Computed values

## ScPbIO6 (P312)
DFT (PBEsol) results
Debye temperature Θ_D from the average sound velocity: 339.9 K

## Y3La3P2As4 (C2), under uniaxial strain of +3% in the [010] direction
hybrid DFT (HSE06) results
density of states N(E) averaged over approximately E_F ± 0.4 eV: 0.059 states/eV per atom